DFT results

[r²SCAN] Cu (copper) (space group Fm-3m, #225), Ni_Cu + B_i defect complex, periodic simulation cell of 108 sites (remark: not checked against measurements; the lone B has another site of nearly the same energy; only an order of magnitude, with no vibrational entropy): common logarithm of the equilibrium pair formation constant at 100 °C (pairs over the product of unbound solutes, each normalised per host atom, at infinite dilution) = 7.1, common logarithm of the equilibrium pair formation constant at 400 °C (pairs over the product of unbound solutes, each normalised per host atom, at infinite dilution) = 4.3
[PBEsol] clean Ir(111), band of the bend of IrH bonded to 9 Ir and Si (one mode per cell) at the reacting site after the step SiH2Cl* → SiH2* + Cl* (earlier: SiH2Cl2 dissociates at its bond to Cl), 1.0 nm² per periodic cell (remark: such values missed their lab check in r2SCAN+rVV10; one H had left the Si atom beforehand, which the equation doesn't show; the product may have lower forms): harmonic wavenumber = 346 cm⁻¹
[RPBE on r²SCAN geometries] added Ti atom in a-Zr41Si11N48, largest interstitial voids as initial sites, relaxed, arithmetic mean over sites (remark: the same calculation in r2SCAN missed its lab check; a learned potential made the glass; the electronic state varies in some hops; an estimate, as the glass settled further at some sites; single hops understate the barrier to diffusion): solution energy at the saddle point of the lowest-barrier hop, relative to bulk Ti = 0.69 eV
[HSE06 on r²SCAN geometries] GaAs (gallium monoarsenide) (space group F-43m, #216), P substituting for As at the Ga core of a 30° Shockley partial, Burgers vector 1/6⟨112⟩, line along ⟨110⟩, glide plane (111), core structure: glide set, with its core atoms paired along the line, one defect per 16.0 Å of line (remark: not checked against measurements): most stable charge state at the dislocation core with the Fermi level at mid-gap = 0.00 e, most stable charge state in the bulk with the Fermi level at mid-gap = 0.00 e
[LDA on r²SCAN+rVV10 geometries] freestanding (100)-oriented tetragonal Hf0.5Zr0.5O2 (P42/nmc) thin film with a thickness of 8 cation layers, orientation referred to a 3.6 Å × 3.6 Å × 5.2 Å cell, cation planes alternately Hf and Zr, 3 surface O per 37 Å² on each face replaced with 2 F apiece (remark: not checked against measurements; the bare film is only metastable; it may have no barrier to the lower form; only metastable): ΔE_rxn per O exchanged for 2 F (clean-slab reference, HF consumed, H2O formed, negative if favored) = -2.058 eV
[PW6B95-D3(BJ)//ωB97X-D3(BJ) (ωB97X-V for some structures)] pre-reaction complex of the gas-phase ligand exchange RuHF4 + AlH3 → RuH2F3 + AlH2F, multiplicity = 4 (remark: not checked against measurements): 298 K enthalpy referenced to the isolated reactants = -175.6 kJ/mol
[PBEsol on HSE06 geometries] C (carbon) (space group Fd-3m, #227), defect pair of substitutional Al and a C vacancy, charge 0, spin 1/2, about Cs symmetry, nucleus: C with 3 C at 1.51 to 1.52 Å and 1 Al at 2.06 Å, 2.73 Å from the atom with the most spin, mean of 2 alike: ¹³C Fermi contact term a = 21.9 MHz, dipolar ¹³C hyperfine coupling constant T (A∥ = a_iso + 2T) = 8.20 MHz, spin-up minus spin-down electron count in the atom's Voronoi cell = 0.071 electrons
[r²SCAN-D4//ωB97X-D3(BJ)] the product complex of the gas-phase protolysis TiH2Cl2 + H2 → TiH3Cl + HCl, singlet (remark: not checked against measurements): 298 K enthalpy referenced to the isolated reactants = 177.7 kJ/mol
[PBEsol ΔSCF on r²SCAN geometries] zinc-blende InP (space group F-43m), Be on In's site next to O on P's site, charge 0, atom: O with 3 In at 2.18 Å, part of the defect (remark: such values missed their lab check; one k-point can split like atoms by about 0.3 eV): O 1s core-level shift with respect to O_P in the +1 charge state = -0.74 eV
[r²SCAN] zinc-blende ZnSe (space group F-43m), Fe on Zn's site, net spin 5 μB at charge +1 and 4 μB at charge 0 (remark: such values missed their lab check): E(q = +1, R_eq of q = 0) − E(q = +1, R_eq of q = +1) = 0.20 eV, Huang–Rhys factor for lattice relaxation after the charge-state change 0 → +1, evaluated in charge state +1 = 8.4, 1D effective phonon energy ħΩ, charge +1, +1/0 CCD = 21 meV, E(q = 0, R_eq of q = +1) − E(q = 0, R_eq of q = 0) = 0.21 eV, Huang–Rhys factor for lattice relaxation after the charge-state change +1 → 0, evaluated in charge state 0 = 8.5, 1D effective phonon energy ħΩ, charge 0, +1/0 CCD = 23 meV
[r²SCAN+rVV10] OH-terminated α-cristobalite SiO2(101) with 4.9 OH nm⁻² as single silanols, reaction O-Zr(NEtMe)3* + H2O + H2O → O-Zr(NEtMe)2(OH)* + HNEtMe + H2O (co-reactant's ligand exchange; following O-H* + Zr(NEtMe)4 → O-Zr(NEtMe)3* + HNEtMe; the grafted Zr is bonded to one O and one OH of the surface), A_cell = 1.63 nm² (remark: not checked against measurements): joint adsorption energy of both molecules before reaction, negative if bound = -1.37 eV, ΔE_rxn (separated reactants → separated products, best site found) = -0.62 eV
[r²SCAN] interstitial C near the interface of nitrided SiO2 on the polar faces of 4H-SiC, 0.6 Å into the amorphous SiO2 from interface 2, the C face, (000-1), of 4H-SiC against nitrided SiO2, bonded to 1 C + 1 O at charge +2, bonded to 1 C + 1 O + 1 Si at charge -2 (remark: one site in one model; includes a wider rearrangement of the stack; the defect moves or rebonds away from this site; the same calculation in HSE06 missed its lab check): defect effective U parameter centered on charge state 0 = 2.71 eV, defect effective U parameter centered on charge state -1 = 0.96 eV